Calculated properties

| Formula | System | Theory | Remark | Result |
|---|---|---|---|---|
| (0001) face of beta-Si$_3$N$_4$ bearing 6.0 NH$_2$ and 6.0 NH species per square nanometre | Fe atom (in C4FeO4; bonded to 4 C, and to N of the surface) of the adsorbed product of the step Fe(CO)5 → Fe(CO)4* + CO, surface coverage 0.67 nm⁻² | r2SCAN ΔSCF on r2SCAN+rVV10 geometries | not checked against measurements; the product may have lower forms; less sure for a transition metal in a compound | initial-state part of the Fe 2p3/2 shift (relative to Fe bonded to 5 C in gaseous Fe(CO)5) -2.04 eV |
| adsorbate-free Ta (110) facet | Cl atom (in Cl3Hf; bonded to Hf, and to 3 Ta of the surface; one of 2 alike) of the adsorbed product of the step HfCl4 → HfCl3* + Cl*, surface coverage 0.81 nm⁻² | RPBE ΔSCF on r2SCAN+rVV10 geometries | its lab check passed, but had no case like this; the product may have lower forms | core-level Cl 2p3/2 binding energy (from the Fermi level, calibrated to one measured line) 200.27 eV |
| hexagonal 2H-MoSe$_2$ (P63/mmc) with Se sites 2.08% occupied by Sb (6.7×10²⁰ dopants/cm³) | bulk layered material, ordered neutral dopants, lattice constants fixed at pristine r2SCAN+rVV10 values, SOC neglected | LAK on r2SCAN+rVV10 geometries | not checked against measurements; the sampled k-points may miss some valleys | Fermi level below the valence band edge (undoped host with as many holes in jellium) 0.293 eV |
| wurtzite AlN | vanadium atom occupying an Al lattice site, charge -1, spin 3/2, about C1 symmetry, nucleus: V with 4 N at 2.06 to 2.11 Å, part of the defect and with the most spin | HSE06 hybrid DFT | transition-metal guests' couplings missed their lab check; the orbital term is left out, and may be large | isotropic ⁵¹V hyperfine coupling a -87.8 MHz; axial ⁵¹V hyperfine coupling b (A∥ = a + 2b) 10.4 MHz |
| bare Ru(0001) | band of the symmetric C-H stretch of CH3 bonded to N (3 modes per cell) at the reacting site after the step Ta(NMe2)5 → Ta(NMe2)4* + NMe2*, 1.0 nm² cell | r2SCAN+rVV10 | such values missed their lab check in r2SCAN+rVV10; the product may have lower forms | harmonic wavenumber of the band's lowest mode 2896 cm-1; harmonic wavenumber of the band's highest mode 2913 cm-1 |
| baddeleyite (ZrO$_2$) | F atom occupying an O lattice site complexed with a F atom occupying an O lattice site (FO–FO), charge +1, spin 1/2, on the O site with 3 Zr at a mean 2.09 Å and the O site with 3 Zr at a mean 2.09 Å, about C1 symmetry, nucleus: Zr with 5 O at 2.11 to 2.20 Å and 2 F at 2.21 Å, with the most spin | DD-PBE0 on HSE06 geometries | hardly checked against measurements for such a metal; the orbital term is left out, and may be large; the isotropic part lacks core polarization | axial ⁹¹Zr hyperfine coupling b (A∥ = a + 2b) -14.0 MHz |
| gaseous SnCl3(dmae) | name: trichloro(2-dimethylaminoethoxo)tin | binary-encounter-Bethe (BEB) theory on G0W0 levels//ωB97X-D3(BJ) | this method missed its lab check | peak total electron-impact ionization cross section 28.6 Å² |
| Si(111) surface with each topmost Si atom capped by one CH$_3$ | surface Si atom (bonded to Si, and to 3 O of the adsorbate; 2.8 Å below the adsorbate-free surface's top heavy atom) beside reacted RuO4 (split into HORu (with H from the slab, on C) and 3 × O (on Si)), surface coverage 0.87 nm⁻² | r2SCAN ΔSCF on r2SCAN+rVV10 geometries | its lab check passed, but had no case like this; other products may be lower | core-level Si 2p3/2 binding energy (from the vacuum level of the adsorbate-free surface, calibrated to one measured line) 105.15 eV; core-level Si 2p3/2 binding-energy shift (relative to the substrate's own line) 2.10 eV; initial-state part of the Si 2p3/2 shift (relative to the substrate's own line) 1.13 eV; final-state (screening) part of the Si 2p3/2 shift (relative to the substrate's own line) 0.97 eV |
| In$_2$O$_3$ in the amorphous state | O atom (bonded to 3 In at 2.10 to 2.11 Å), melt-quench model no. 7, without defects | r2SCAN meta-GGA | such values missed their lab check; a learned potential made the glass | quadrupole coupling C_Q of ¹⁷O 4.30 MHz; field-gradient asymmetry η 0.41 |
| the reaction Al(N(CH3)2)2(EtCp)* → Al(N(CH3)2)2* + (EtCp)* on Al-terminated Ni2Al3(10-11) | - | RPBE//rev-vdW-DF2 | this method puts whole depositions too far uphill; an adsorbate's ring lies on the surface, and has nearly left its metal | reaction energy (each species adsorbed separately) -0.57 eV |
| adsorbate-free W (110) facet | surface W atom (bonded to 10 W, and to Cl and P of the adsorbate; 0.1 Å above the adsorbate-free surface's top heavy atom) beside reacted PCl3 (split into P (on W) and 3 × Cl (on W)), surface coverage 0.88 nm⁻² | r2SCAN+rVV10 | other products may be lower | shortest bond length W-W 2.72 Å; longest bond length W-W 3.20 Å; bond length W-Cl (to the adsorbate) 2.64 Å; bond length W-P (to the adsorbate) 2.78 Å |
| a-SiO$_2$ (4.1 OH/nm²) | reaction O-H* + Zr(NMe2)4 → O-Zr(NMe2)3* + HNMe2 (first ligand exchange), 1.45 nm² surface cell | r2SCAN+rVV10 | one patch of a glass that a learned potential made | highest occupied level of the slab (before the step, relative to vacuum) -8.14 eV; lowest unoccupied level of the slab (before the step, relative to vacuum) -1.94 eV |